DFT results

HSE06+D3(BJ) gives fluorine substituting for oxygen (site 8 of 8) in magnesium tin zinc oxide MgSn$_{3}$Zn$_{4}$O$_{8}$ in Pm, monoclinic (1 in 16) (remark: doubtful: it includes the strain energy of another functional's geometry) a substitution energy of 0.54 eV.
r2SCAN gives antimony substituting for tungsten (site 1 of 3) in TaW$_{3}$S$_{5}$Se$_{3}$ in P3m1, trigonal (1 in 9) (remark: doubtful: it includes the strain energy of another functional's geometry) a substitution energy of 4.61 eV.
PET-OMat-S (machine-learned potential) predicts that cobalt substituting for platinum in Cu3Au-type TiPt$_{3}$ (1 in 24) has a substitution energy of 0.54 eV.
HSE06 predicts that scandium substituting for calcium in CaCdPH in P6$_{3}$mc, hexagonal (1 in 8) (remark: doubtful: it includes the strain energy of another functional's geometry) has a substitution energy of 1.54 eV.
r2SCAN+rVV10 predicts that bismuth substituting for aluminum in rhombohedral perovskite LAO (1 in 8) has a substitution energy of 9.48 eV.
SOGGA predicts that lead substituting for aluminum (9-fold site) in La-Cu-Al compound La$_{3}$Cu$_{2}$Al$_{3}$ in P2$_{1}$/m, monoclinic (1 in 12) (remark: doubtful: it includes the strain energy of another functional's geometry) has a substitution energy of -0.27 eV.
SOGGA11 predicts that Zn substituting for Co (3-fold site) in Mn2Co21B6 in Fm-3m (1 in 21) (remark: doubtful: it includes the strain energy of another functional's geometry) has a substitution energy of 0.62 eV.
AM05 predicts that silicon substituting for nitrogen (6-fold site) in wurtsalt ZnZrN$_{2}$ (1 in 18) (remark: doubtful: it includes the strain energy of another functional's geometry) has a substitution energy of 4.33 eV.
rMS-RPBEl predicts that C substituting for N (site 3 of 3) in CaB2N3H13 in P21/c (1 in 12) (remark: doubtful: it includes the strain energy of another functional's geometry) has a substitution energy of 2.36 eV.
PBEsol gives Al substituting for Cd (site 2 of 2) in Cd2Zn3Te5 in Cm (1 in 6) a substitution energy of 1.11 eV.
r2SCAN+SOC predicts that Te substituting for B in AlB2-type HfB2 in P6/mmm (1 in 16) has a substitution energy of 10.28 eV.
MS-PBEl predicts that silicon substituting for selenium in 1T-titanium diselenide (1 in 18) (remark: doubtful: it includes the strain energy of another functional's geometry) has a substitution energy of 3.52 eV.